Simulation summary

gas-phase reaction Mo(NtBu)2(Me-amd)2 → Mo(NtBu)2(Me-amd) + Me-amd, Me-amd: N,N'-dimethylacetamidinato by a collision-limit estimate on PBE0-D3(BJ) (remark: not checked against measurements) -> upper-bound log10 k(p→∞) at 200 °C, with k in s⁻¹ -8.4, upper-bound log10 k(p→∞) at 300 °C, with k in s⁻¹ -3.2, upper-bound log10 k(p→∞) at 400 °C, with k in s⁻¹ 0.5
amorphous La2Si2O7, reaction Si-O + H2O → Si-OH + H-O of one molecule with one Si-O bond, at one 1.59 Å bond picked as typical, with the attacked Si bonded to 4 O, and the leaving O to 1 Si and 2 La at angles of 95° and 119° to the bond by PBE0-D3(BJ) on r2SCAN+rVV10 geometries (remark: the same calculation in r2SCAN+rVV10 missed its lab check on reaction energies; a learned potential made the glass; other bonds change too; the search is unsure in glasses with a metal; the attacked bond doesn't fully break) -> energy of the product minus that of the free molecule plus the empty glass 0.61 eV
gaseous AlMe2(CH2Ph), name: (benzyl)dimethylaluminium by ωB97X-D3(BJ) -> shortest Al–C bond length (central atom to ligand) 1.953 Å, max. central atom-ligand distance d(Al-C) 1.970 Å, min ∠C-Al-C 119 degrees, largest ∠C–Al–C 121 degrees
the reaction CH3NCH* → CH2NCH* + H* on Si-terminated TaSi2(10-12) by harmonic transition-state theory on optB88-vdW//rev-vdW-DF2 (remark: the same calculation in rev-vdW-DF2 missed its lab check on barriers) -> decadic logarithm of the forward rate coefficient in s⁻¹ at 200 °C 0.5, decadic logarithm of the forward rate coefficient in s⁻¹ at 300 °C 2.7, decadic logarithm of the forward rate coefficient in s⁻¹ at 400 °C 4.2
reaction Ni(CH2CHCH2)(Cp)* → Ni(CH2CHCH)(Cp)* + H* on Ni/Si-terminated NiSi(111) precovered with 2.6 Si per nm², surface cell area 1.16 nm² by RPBE//rev-vdW-DF2 -> intrinsic activation energy of the surface step, from the adsorbed reactant 1.14 eV, transition-state energy relative to the gas-phase reactant 0.70 eV
α-AlF3(01-12), six-coordinated site, vacancy left by removing a top Al atom (originally bonded to 6 F) and 3 F, 1.92 nm² surface cell by ωB97M-V//r2SCAN+rVV10 (remark: not checked against measurements) -> change in energy once the other metal atoms can change sites -0.27 eV
gas-phase reaction ZrCl3(NEt2) → ZrCl3(NHEt) + C2H4 by CCSD(T)//PBE0-D3(BJ) (remark: not checked against measurements) -> Δ‡H at 298 K (one step) 304.4 kJ/mol
the gas-phase ion-pair formation e⁻ + NHEt → MeCH=NH⁺ + H⁻ + e⁻, parent molecule: ethylaminyl radical by PBE0-D3(BJ)//ωB97X-D3(BJ) (remark: not checked against measurements) -> thermodynamic threshold energy at 0 K 9.88 eV
Si(100)-(2×1), with one Br on each dimer atom, one impact of a neutral 50 eV Ar atom, incident at 75° from the normal, on a line that passes 1.68 Å from Br 2.1 Å above the top and 0.29 Å from Br 2.1 Å above the top, slab at 0 K, at the moment of the greatest force on the projectile by PBEsol on r2SCAN geometries (remark: not checked against measurements; one trajectory, not a mean) -> PE vs. resting slab + distant projectile 4.20 eV
In-Ga-Zn oxide (amorphous, 5:1:3 metal atomic ratio), Zn atom (bonded to 4 O; 3.83 Å from the defect) at an O vacancy (charge +2; the missing O was bonded to 3 In and 1 Zn; nearest metals In at 2.3 Å, In at 2.3 Å, Zn at 2.6 Å, In at 2.6 Å and In at 3.7 Å) by HSE06 on r2SCAN geometries (remark: such values missed their lab check; a learned potential made the glass; the sign means little, as η is near 1) -> ⁶⁷Zn quadrupole coupling constant (C_Q) 18.5 MHz
C36 TiCr2, r²SCAN geometry by r2SCAN + Boltzmann transport with a constant mean free path (remark: not checked against measurements) -> [ρ(B) − ρ(0)]/ρ(0) (orbital, B ⊥ J, mean of three axes, Bλ = 100 T nm) 2.1 %, [ρ(B) − ρ(0)]/ρ(0) (orbital, B ⊥ J, mean of three axes, Bλ = 1000 T nm) 39 %, three-axis-averaged longitudinal orbital magnetoresistance at Bλ = 100 T·nm 0.69 %, three-axis-averaged longitudinal orbital magnetoresistance at Bλ = 1000 T·nm 9.6 %
polar orthorhombic (Pca21) HfO2 with Lu on 6.25% of the cation sites and Nb on 6.25% of the cation sites, cell relaxed to zero stress, single Hf28Lu2Nb2O64 SQS, all units switched together through Pbcm, oxygen penetrating the cation planes by r2SCAN+rVV10 (remark: this method missed its lab check; real films switch at far lower fields) -> E_c (intrinsic, max. path slope, forward) 17.3 MV/cm, E_c,int from the path's maximum slope, backward direction 17.2 MV/cm
Sn-doped monoclinic ZrO2 (P21/c) with 37.5% of cation sites substituted, cell and ions relaxed to zero stress, single Zr20Sn12O64 SQS cell by PBEsol (remark: the monoclinic phase is strongly distorted) -> ε_r^S (static, mean) 21.1, minimum principal static dielectric constant (clamped, constant strain) 15.8, middle principal static relative permittivity at fixed strain 20.8, largest principal low-frequency dielectric constant, clamped (fixed strain) 26.6
amorphous In-Ga-Zn oxide (In:Ga:Zn = 2:1:1), Ga atom (bonded to 4 O; 3.76 Å from the defect) at interstitial H (charge -1; as H on metal; nearest metals Zn at 1.6 Å, In at 1.8 Å, In at 3.2 Å, In at 3.4 Å and Ga at 3.5 Å) by r²SCAN (remark: not checked against measurements; a learned potential made the glass; usually not the lowest form at this charge; includes a lasting rearrangement of the glass; without the cell's charged background, about 0.2 eV higher per unit of positive charge; with the core hole its sign may differ) -> initial-state Ga 1s core-level binding energy shift relative to the Ga average in the defect-free film -0.39 eV, initial-state gallium 1s core-electron binding energy minus that of the same atom without the defect 0.00 eV
hydroxylated α-Al2O3(0001), with 15.3 bridging OH per nm², band of the O-H stretch of OH bonded to two Al (the lower in wavenumber of 2 such; 4 modes per cell) at the reacting site before the step O-H* + HfI4 → O-HfI3* + HI, 1.4 nm² cell by rev-vdW-DF2 -> ⟨d⟩ of the stretching bonds 0.972 Å
O-deficient site (V_O) with 2 H added, close to the a-Al2O3/a-SiO2 interface, z = 1.2 Å into amorphous Al2O3, with z = 0 at interface 1 by HSE06 (remark: one site in one model; a nearby site is lower; a lower state of another sort isn't counted; this method missed its lab check) -> +2/0 CTL referenced to the VBM of amorphous Al2O3 3.24 eV